{"formula": "Nd₂Ga₂Ge", "sg": "#63", "xc": "r²SCAN, from the optical spectrum", "plasma frequency of the conduction electrons [eV]": 2.72}